r2SCAN+rVV10 gives the ligand transfer F* + AlCl(CH3)2 → CH3* + AlFCl(CH3), which hands CH3 to a top Si atom (originally bonded to 3 O and 1 F) on F-covered amorphous SiO2 (4.1 F atoms/nm²) (simulation cell with a 1.45 nm² cross-section parallel to the surface) (remark: one patch of a glass that a learned potential made) a Bader charge of the reacting Si at the TS of 3.30 e, a Bader charge of the reacting F at the TS of -0.91 e, a Bader charge of the reacting Al at the TS of 2.46 e and a Bader charge of the reacting C at the TS of -0.88 e.
r2SCAN+rVV10 predicts that the reaction SiMe3(NEt2) → SiMe3* + NEt2* (SiMe3(NEt2) = (diethylamino)trimethylsilane) on bare tungsten(110) (cell footprint 1.13 nm²) has a net Bader charge of the reacting Si atom at the TS of 2.34 e and a net Bader charge of the reacting N atom at the TS of -1.33 e.
r2SCAN+rVV10 predicts that the reaction SiH2I2 → SiH2I* + I* at a full inhibitor layer of aniline (bound by aniline → C6H6N* + ½ H2; 5.4 per nm²), less one molecule per cell, on bare copper(111) (cell footprint 1.48 nm²) has a net Bader charge of the reacting Si atom at the TS of 2.08 e and a net Bader charge of the reacting I atom at the TS of -0.30 e.
r2SCAN+rVV10 predicts that the reaction [C6H5S]* + HfCl4 → Cl* + [C6H5S]HfCl3 at a full inhibitor layer of benzenethiol (bound by PhSH + NH2* → C6H5S* + NH3; 3.4 per nm²) on amorphous Si3N4 with 4.3 NH2 and 4.3 NH per nm² (1.16 nm² cell) (remark: one patch of a glass that a learned potential made; the slab has a lower form) has a net Bader charge of the reacting Si atom at the TS of 2.97 e, a net Bader charge of the reacting S atom at the TS of -0.45 e, a net Bader charge of the reacting Hf atom at the TS of 2.39 e and a net Bader charge of the reacting Cl atom at the TS of -0.69 e.
r2SCAN+rVV10 gives the reaction Si-H* + Hf(NMe2)4 → Si-NMe2* + HfH(NMe2)3 (Hf(NMe2)4 = tetrakis(dimethylamido)hafnium) on 4H-SiC(0001), with one H on each top Si atom (0.98 nm² cell) (remark: on the hexagonally stacked one of this polytype's two terraces) a net Bader charge of the reacting Si atom at the TS of 2.77 e, a net Bader charge of the reacting H atom at the TS of -0.70 e, a net Bader charge of the reacting Hf atom at the TS of 2.39 e and a net Bader charge of the reacting N atom at the TS of -1.28 e.